crystal; case; functional; remark; result
Cl-covered Si(001)-2×1, strained by +1.5% in its plane; "reaction H2(g) + Cl* → H* + HCl(g) (exchange with a surface group; the two bonds swap partners) at a surface Si atom, 2.44 nm² cell"; transition-state theory on RPBE//r2SCAN+rVV10; not checked against measurements; "log10 of the rate in s⁻¹ per unoccupied site for gas-phase reactant at 1 Torr crossing the barrier at 400 °C -13.1; log10 of the rate in s⁻¹ per unoccupied site for gas-phase reactant at 1 Torr crossing the barrier at 600 °C -9.1; log10 of the rate in s⁻¹ per unoccupied site for gas-phase reactant at 1 Torr crossing the barrier at 800 °C -6.6; log10 of the rate in s⁻¹ per unoccupied site for gas-phase reactant at 1 Torr crossing the barrier at 1000 °C -4.8"
(101) surface of α-cristobalite SiO2 with 4.9 fluorine atoms per square nanometer; etch step (*O)3SiF + H(g) → (*O)2SiHF + *O• (H• breaking the Si-O back bond, from the Si side), simulation box with 1.63 nm² in-plane area; transition-state theory on r2SCAN+rVV10; "this method missed its lab check on barriers; a lower path may exist; semilocal DFT tends to lower or remove radicals' barriers; the saddle may be that of another motion"; "log10 of the forward rate per vacant site (s⁻¹) from the gas at a reactant partial pressure of 1 Torr and 25 °C -27.3; log10 of the forward rate per vacant site (s⁻¹) from the gas at a reactant partial pressure of 1 Torr and 250 °C -13.4; log10 of the forward rate per vacant site (s⁻¹) from the gas at a reactant partial pressure of 1 Torr and 600 °C -6.1"
Si0.5Ge0.5(100)-(2×1) slab with every dimer atom bonded to a single H; etch step Cl2(g) → Cl (on a further Ge) + Cl (on a further Si), with the surface's Ge-Si parted (the first reaction of Cl2 near the Ge-Si dimer bond of (*Si)2(*SiH)GeH), initial Ge site coordination: 1 H at 1.54 Å + 3 Si at 2.40/2.41/2.44 Å, A_cell = 1.22 nm²; transition-state theory on rev-vdW-DF2//r2SCAN+rVV10; "r2SCAN+rVV10 missed its lab check on barriers; another bond may react more easily; one random arrangement of the alloy"; "base-10 logarithm of the forward rate per unoccupied site in s⁻¹, from the gas at 1 Torr, 25 °C 2.6; base-10 logarithm of the forward rate per unoccupied site in s⁻¹, from the gas at 1 Torr, 250 °C 2.5; base-10 logarithm of the forward rate per unoccupied site in s⁻¹, from the gas at 1 Torr, 600 °C 2.6; log10(k/s⁻¹) from the adsorbed state at 25 °C 8.5; log10(k/s⁻¹) from the adsorbed state at 250 °C 10.0; log10(k/s⁻¹) from the adsorbed state at 600 °C 10.8"